| formula | symmetry | case | functional | remark | result | measured |
|---|---|---|---|---|---|---|
| Ag2ThBr6 | P-31m, trigonal | - | SCAN | doubtful: it includes the strain energy of another functional's geometry | formation energy from the elements -1.38 eV atom⁻¹ | - |
| GaSiO3 | P-31m, trigonal | - | HLE16 | - | theoretical smallest direct gap 4.455 eV | - |
| KNaCdS2 | P2/c, monoclinic | keeping the KAgCdS2 lattice | GGA-PBEsol | without LO-TO splitting | highest optical phonon frequency at Γ 406 cm^-1 | - |
| Cu3Zn | P4/mmm | - | HSE06 hybrid DFT | - | density of states N(E) averaged over approximately EF ± 0.2 eV 0.234 states/eV per atom; mean magnitude of the group velocity on the Fermi surface 12.13 10⁵ m/s | - |
| GaAl2BN4 | Pm | - | PET-OMAD-S (machine-learned potential) | - | lowest ω_opt(Γ) (< 0 if imaginary) 187.2 cm^-1 | - |
| Zr2RuIn | P4/mmm, tetragonal | external pressure of 8 GPa | GGA-PBEsol | - | volume per atom 18.3 Å3/atom | - |
| K4ZnSb2 | R-3m, rhombohedral | - | r2SCAN meta-GGA | - | effective mass of electrons 0.25 m_0 | - |
| ScPtNiGa | P-6m2, hexagonal | - | PET-OMat-S (machine-learned potential) | - | formation energy from the elements -0.79 eV atom⁻¹ | - |
| B-type Sc2O3 | C2/m | -1.5% uniaxial strain along [001] | HISS | - | theoretical smallest direct gap 6.396 eV | unstrained Sc2O3 (Ia-3): band gap 6.0 eV (approximate) |
| CaPd2P4 | I4/mmm | - | GGA-PBEsol | - | volume per atom 18.6 Å3/atom | - |
| PbSbO2I | I4mm, tetragonal | - | HSE06 hybrid DFT | - | formation energy from the elements -1.07 eV atom⁻¹ | - |
| Ag4Zn2InGa | Cmmm, orthorhombic | - | rMS-RPBEl | - | density of states N(E) averaged over approximately EF ± 0.2 eV 0.282 states/eV per atom | - |